Calculated properties

Compound & Case & Theory & Result \\
\hline
an isolated pair of neutral Cu and I atoms & lowest electronic state found & scalar-relativistic r²SCAN & HOMO level at 2.2 Å separation -5.88 eV \\
two-atom system of uncharged Al and Cd in free space & lowest electronic state found & scalar-relativistic r²SCAN & HOMO level at 0.2 Å separation -4.04 eV; HOMO level at 0.25 Å separation -4.89 eV; HOMO level at 0.3 Å separation -5.35 eV; HOMO level at 0.35 Å separation -7.12 eV; HOMO level at 0.4 Å separation -6.73 eV; HOMO level at 0.45 Å separation -6.71 eV \\
two-atom system of uncharged Tc and Pd in free space & lowest electronic state found & scalar-relativistic r²SCAN & HOMO level at 2.2 Å separation -4.73 eV \\
two-atom system of uncharged Ca and Zr in free space & lowest electronic state found & scalar-relativistic r²SCAN & HOMO level at 0.6 Å separation -4.20 eV; HOMO level at 0.7 Å separation -4.44 eV; HOMO level at 0.8 Å separation -4.46 eV; HOMO level at 0.9 Å separation -4.92 eV; HOMO level at 1 Å separation -4.23 eV; HOMO level at 1.1 Å separation -4.02 eV \\
two-atom system of uncharged C and Co in free space & lowest electronic state found & scalar-relativistic r²SCAN & HOMO level at 0.8 Å separation -3.66 eV; HOMO level at 0.9 Å separation -3.87 eV; HOMO level at 1 Å separation -4.13 eV; HOMO level at 1.1 Å separation -4.40 eV; HOMO level at 1.2 Å separation -4.65 eV; HOMO level at 1.3 Å separation -4.84 eV \\
two-atom system of uncharged Na and Y in free space & lowest electronic state found & scalar-relativistic r²SCAN & HOMO level at 1.1 Å separation -3.28 eV; HOMO level at 1.2 Å separation -2.95 eV; HOMO level at 1.3 Å separation -2.76 eV; HOMO level at 1.4 Å separation -2.69 eV; HOMO level at 1.5 Å separation -2.83 eV; HOMO level at 1.6 Å separation -3.01 eV \\
two-atom system of uncharged Pd and Ir in free space & lowest electronic state found & scalar-relativistic r²SCAN & HOMO level at 1.5 Å separation -4.59 eV; HOMO level at 1.6 Å separation -4.56 eV; HOMO level at 1.8 Å separation -4.55 eV; HOMO level at 2 Å separation -4.22 eV; HOMO level at 2.2 Å separation -4.51 eV \\
two-atom system of uncharged S and Ba in free space & lowest electronic state found & scalar-relativistic r²SCAN & HOMO level at 0.25 Å separation -3.86 eV; HOMO level at 0.3 Å separation -3.35 eV; HOMO level at 0.35 Å separation -3.71 eV; HOMO level at 0.4 Å separation -3.86 eV; HOMO level at 0.45 Å separation -3.82 eV; HOMO level at 0.5 Å separation -4.09 eV \\
an isolated pair of neutral H and Sr atoms & lowest electronic state found & scalar-relativistic r²SCAN & HOMO level at 0.6 Å separation -3.65 eV; HOMO level at 0.7 Å separation -3.60 eV; HOMO level at 0.8 Å separation -3.28 eV; HOMO level at 0.9 Å separation -3.28 eV; HOMO level at 1 Å separation -3.17 eV; HOMO level at 1.1 Å separation -3.03 eV \\
two-atom system of uncharged Mg and Ti in free space & lowest electronic state found & scalar-relativistic r²SCAN & HOMO level at 0.15 Å separation -4.23 eV; HOMO level at 0.2 Å separation -3.83 eV; HOMO level at 0.25 Å separation -3.59 eV; HOMO level at 0.3 Å separation -3.22 eV; HOMO level at 0.35 Å separation -2.78 eV; HOMO level at 0.4 Å separation -5.46 eV \\
two-atom system of uncharged Pd and Cs in free space & lowest electronic state found & scalar-relativistic r²SCAN & HOMO level at 0.35 Å separation -5.41 eV; HOMO level at 0.4 Å separation -5.30 eV; HOMO level at 0.45 Å separation -4.63 eV; HOMO level at 0.5 Å separation -4.27 eV; HOMO level at 0.6 Å separation -5.21 eV; HOMO level at 0.7 Å separation -3.26 eV \\
two-atom system of uncharged Zn and Rh in free space & lowest electronic state found & scalar-relativistic r²SCAN & HOMO level at 0.7 Å separation -4.80 eV; HOMO level at 0.8 Å separation -4.81 eV; HOMO level at 0.9 Å separation -4.65 eV; HOMO level at 1 Å separation -4.45 eV; HOMO level at 1.1 Å separation -4.29 eV; HOMO level at 1.2 Å separation -4.14 eV \\
two-atom system of uncharged Sc and Rb in free space & lowest electronic state found & scalar-relativistic r²SCAN & HOMO level at 0.6 Å separation -3.40 eV; HOMO level at 0.7 Å separation -3.50 eV; HOMO level at 0.8 Å separation -3.48 eV; HOMO level at 0.9 Å separation -4.46 eV; HOMO level at 1 Å separation -3.84 eV; HOMO level at 1.1 Å separation -3.83 eV \\
an isolated pair of neutral Co and Pb atoms & lowest electronic state found & scalar-relativistic r²SCAN & HOMO level at 1.4 Å separation -3.94 eV; HOMO level at 1.5 Å separation -4.14 eV; HOMO level at 1.6 Å separation -3.74 eV; HOMO level at 1.8 Å separation -4.66 eV; HOMO level at 2 Å separation -4.83 eV; HOMO level at 2.2 Å separation -4.82 eV \\
two-atom system of uncharged Sr and Au in free space & lowest electronic state found & scalar-relativistic r²SCAN & HOMO level at 2.4 Å separation -3.21 eV \\
two-atom system of uncharged N and Cd in free space & lowest electronic state found & scalar-relativistic r²SCAN & HOMO level at 0.15 Å separation -6.22 eV; HOMO level at 0.2 Å separation -6.11 eV; HOMO level at 0.25 Å separation -6.24 eV; HOMO level at 0.3 Å separation -6.04 eV; HOMO level at 0.35 Å separation -6.18 eV; HOMO level at 0.4 Å separation -6.19 eV \\
an isolated pair of neutral As and Re atoms & lowest electronic state found & scalar-relativistic r²SCAN & HOMO level at 1.4 Å separation -4.90 eV; HOMO level at 1.5 Å separation -5.25 eV; HOMO level at 1.6 Å separation -5.36 eV; HOMO level at 1.8 Å separation -5.39 eV; HOMO level at 2 Å separation -4.60 eV; HOMO level at 2.2 Å separation -4.55 eV \\
two-atom system of uncharged Sc and Tl in free space & lowest electronic state found & scalar-relativistic r²SCAN & HOMO level at 2.2 Å separation -3.82 eV; HOMO level at 2.4 Å separation -3.86 eV; HOMO level at 2.6 Å separation -3.88 eV \\
two-atom system of uncharged Zn and La in free space & lowest electronic state found & scalar-relativistic r²SCAN & HOMO level at 0.7 Å separation -3.40 eV; HOMO level at 0.8 Å separation -3.37 eV; HOMO level at 0.9 Å separation -2.87 eV; HOMO level at 1 Å separation -3.01 eV; HOMO level at 1.1 Å separation -3.13 eV; HOMO level at 1.2 Å separation -3.20 eV \\
an isolated pair of neutral F and Mo atoms & lowest electronic state found & scalar-relativistic r²SCAN & HOMO level at 1.1 Å separation -3.88 eV; HOMO level at 1.2 Å separation -4.01 eV; HOMO level at 1.3 Å separation -4.12 eV; HOMO level at 1.4 Å separation -3.47 eV; HOMO level at 1.5 Å separation -3.83 eV; HOMO level at 1.6 Å separation -4.21 eV \\
two-atom system of uncharged Sc and Lu in free space & lowest electronic state found & scalar-relativistic r²SCAN & HOMO level at 2.2 Å separation -3.21 eV; HOMO level at 2.4 Å separation -3.31 eV \\
two-atom system of uncharged As and Pb in free space & lowest electronic state found & scalar-relativistic r²SCAN & HOMO level at 0.35 Å separation -3.70 eV; HOMO level at 0.4 Å separation -3.90 eV; HOMO level at 0.45 Å separation -3.39 eV; HOMO level at 0.5 Å separation -2.65 eV; HOMO level at 0.6 Å separation -2.56 eV; HOMO level at 0.7 Å separation -2.86 eV \\
two-atom system of uncharged Zn and Tc in free space & lowest electronic state found & scalar-relativistic r²SCAN & HOMO level at 0.7 Å separation -3.97 eV; HOMO level at 0.8 Å separation -4.00 eV; HOMO level at 0.9 Å separation -4.07 eV; HOMO level at 1 Å separation -4.20 eV; HOMO level at 1.1 Å separation -4.35 eV; HOMO level at 1.2 Å separation -4.61 eV \\
two-atom system of uncharged V and Mn in free space & lowest electronic state found & scalar-relativistic r²SCAN & HOMO level at 0.2 Å separation -2.97 eV; HOMO level at 0.25 Å separation -5.69 eV; HOMO level at 0.3 Å separation -5.73 eV; HOMO level at 0.35 Å separation -5.32 eV; HOMO level at 0.4 Å separation -4.95 eV; HOMO level at 0.45 Å separation -4.90 eV \\